{"compound": "Cl⁻ formation from gaseous RuCl₂Br₂ by electron-induced ion-pair dissociation, leaving RuClBr₂⁺", "method": "CCSD(T)//ωB97X-D3(BJ)", "remark": "not checked against measurements; some of this molecule's thresholds have a large triples correction; a ground state's spin is unsure", "minimum energy thermochemically required for the reaction at 0 K [eV]": 8.11}
{"compound": "electron-impact ion-pair formation from gas-phase GeH₃(NCO) yielding GeH₃⁺ and NCO⁻", "method": "r²SCAN-D4//ωB97X-D3(BJ)", "remark": "not checked against measurements", "minimum energy thermochemically required for the reaction at 0 K [eV]": 8.79}
{"compound": "appearance of H⁺ from gaseous SnH₃ under electron impact (co-products: SnH₂ + 2 e⁻)", "method": "ωB97M-V//ωB97X-D3(BJ)", "remark": "not checked against measurements", "minimum energy thermochemically required for the reaction at 0 K [eV]": 15.49}
{"compound": "the gas-phase dissociative electron attachment e⁻ + GeBr3I → GeBr3⁻ + I", "method": "CCSD(T)//ωB97X-D3(BJ)", "remark": "not checked against measurements", "minimum energy thermochemically required for the reaction at 0 K [eV]": -1.45}
{"compound": "gas-phase DI channel e⁻ + BOF → 2e⁻ + BF⁺ + O", "method": "B2GP-PLYP-D3(BJ)//ωB97X-D3(BJ)", "remark": "not checked against measurements", "minimum energy thermochemically required for the reaction at 0 K [eV]": 18.34}
{"compound": "the gas-phase dissociative electron attachment e⁻ + SnMe(NH2) → Sn(NH2)⁻ + CH3", "method": "r²SCAN-D4//ωB97X-D3(BJ)", "remark": "not checked against measurements", "minimum energy thermochemically required for the reaction at 0 K [eV]": 1.58}
{"compound": "the gas-phase ion-pair formation e⁻ + ZnCl(NMe2) → ZnCl⁻ + NMe2⁺ + e⁻", "method": "CCSD(T)//ωB97X-D3(BJ)", "remark": "not checked against measurements; a ground state's spin is unsure; the ion is taken intact, though it has a lower isomer", "minimum energy thermochemically required for the reaction at 0 K [eV]": 9.88}
{"compound": "gas-phase dissociative electron attachment e⁻ + BMeBr2 → BMeBr⁻ + Br", "method": "PBE0-D3(BJ)//ωB97X-D3(BJ)", "remark": "not checked against measurements", "minimum energy thermochemically required for the reaction at 0 K [eV]": 3.73}
{"compound": "gas-phase dissociative ionization e⁻ + YMeCl2 → YMeCl + Cl⁺ + 2 e⁻", "method": "r²SCAN-D4//ωB97X-D3(BJ)", "remark": "not checked against measurements", "minimum energy thermochemically required for the reaction at 0 K [eV]": 18.35}
{"compound": "gas-phase dissociative electron attachment e⁻ + SiH3(SiMe3) → SiH2(SiMe3)⁻ + H", "method": "r²SCAN-D4//ωB97X-D3(BJ)", "remark": "not checked against measurements", "minimum energy thermochemically required for the reaction at 0 K [eV]": 2.12}
{"compound": "the gas-phase dissociative electron attachment e⁻ + VBr4 → VBr3 + Br⁻", "method": "PBE0-D3(BJ)//ωB97X-D3(BJ)", "remark": "not checked against measurements", "minimum energy thermochemically required for the reaction at 0 K [eV]": -0.83}
{"compound": "gas-phase ion-pair formation e⁻ + InCl3(NHMe2) → InCl3⁻ + HNMe2⁺ + e⁻", "method": "ωB97M-V//ωB97X-D3(BJ)", "remark": "not checked against measurements", "minimum energy thermochemically required for the reaction at 0 K [eV]": 7.28}
{"compound": "gas-phase dissociative ionization e⁻ + Mo(CO)(PMe3) → Mo(PMe3) + CO⁺ + 2 e⁻", "method": "PBE0-D3(BJ)//ωB97X-D3(BJ)", "remark": "not checked against measurements; a ground state's spin is unsure", "minimum energy thermochemically required for the reaction at 0 K [eV]": 15.72}
{"compound": "gas-phase DI channel e⁻ + IrI(CO) → 2e⁻ + Ir(CO)⁺ + I", "method": "B2GP-PLYP-D3(BJ)//ωB97X-D3(BJ)", "remark": "not checked against measurements; a ground state's spin is unsure", "minimum energy thermochemically required for the reaction at 0 K [eV]": 10.98}
{"compound": "the gas-phase dissociative ionization e⁻ + NHEt → C2H5 + NH⁺ + 2 e⁻", "system": "parent molecule: ethylaminyl radical", "method": "PBE0-D3(BJ)//ωB97X-D3(BJ)", "remark": "not checked against measurements; a ground state's spin is unsure", "minimum energy thermochemically required for the reaction at 0 K [eV]": 17.04}
{"compound": "electron-attachment-induced PH₃ loss from gas-phase SiH₂(PH₃) giving SiH₂⁻", "method": "PBE0-D3(BJ)//ωB97X-D3(BJ)", "remark": "not checked against measurements", "minimum energy thermochemically required for the reaction at 0 K [eV]": -0.02}
{"compound": "O⁻ formation from gaseous TaO₂(OH) by electron-induced ion-pair dissociation, leaving TaO(OH)⁺", "method": "r²SCAN-D4//ωB97X-D3(BJ)", "remark": "not checked against measurements", "minimum energy thermochemically required for the reaction at 0 K [eV]": 12.80}
{"compound": "EI fragmentation W(CF₃)Cl₅ + e⁻ → [CF₃]⁺ + WCl₅ + 2e⁻ (gas phase)", "method": "B2GP-PLYP-D3(BJ)//ωB97X-D3(BJ)", "remark": "not checked against measurements", "minimum energy thermochemically required for the reaction at 0 K [eV]": 10.10}
{"compound": "gas-phase dissociative electron attachment e⁻ + MeN=CH2 → H2CN⁻ + CH3", "system": "parent molecule: N-methylmethanimine", "method": "PBE0-D3(BJ)//ωB97X-D3(BJ)", "remark": "not checked against measurements", "minimum energy thermochemically required for the reaction at 0 K [eV]": 2.61}
{"compound": "the gas-phase ion-pair formation e⁻ + NbO(OH)3 → NbO(OH)2⁺ + OH⁻ + e⁻", "method": "PBE0-D3(BJ)//ωB97X-D3(BJ)", "remark": "not checked against measurements", "minimum energy thermochemically required for the reaction at 0 K [eV]": 11.04}
{"compound": "gas-phase dissociative electron attachment e⁻ + GaMe2(NHMe) → GaMe(NHMe) + CH3⁻", "method": "r²SCAN-D4//ωB97X-D3(BJ)", "remark": "not checked against measurements", "minimum energy thermochemically required for the reaction at 0 K [eV]": 3.15}
{"compound": "gas-phase dissociative electron attachment e⁻ + IrCp(cod) → Ir(cod) + Cp⁻", "system": "cod: 1,5-cyclooctadiene", "method": "r²SCAN-D4//ωB97X-D3(BJ)", "remark": "not checked against measurements", "minimum energy thermochemically required for the reaction at 0 K [eV]": 3.08}
{"compound": "Br⁺ production in the gas phase through e⁻ + BrCl → Br⁺ + Cl + 2e⁻", "method": "ωB97M-V//ωB97X-D3(BJ)", "remark": "not checked against measurements", "minimum energy thermochemically required for the reaction at 0 K [eV]": 13.87}
{"compound": "gas-phase dissociative ionization e⁻ + BH2(SiMe3) → BH(SiMe3) + H⁺ + 2 e⁻", "method": "PBE0-D3(BJ)//ωB97X-D3(BJ)", "remark": "not checked against measurements", "minimum energy thermochemically required for the reaction at 0 K [eV]": 17.75}